At the LDA level, tetragonal hafnium titanium hydride HfTi3H8 [I4/mmm, No. 139] shows a formation energy of -0.78 eV/atom.